DFT results

[optB88-vdW//rev-vdW-DF2] cyclo[C(CH2CH3)(SiCl2)CHCHCHCH] adsorbed on the mixed Ru/Si-terminated (110) surface of CsCl-type RuSi (remark: the same calculation in rev-vdW-DF2 missed its lab check): reaction energy of formation from gaseous CH4, SiH4, HCl and H2 = 3.39 eV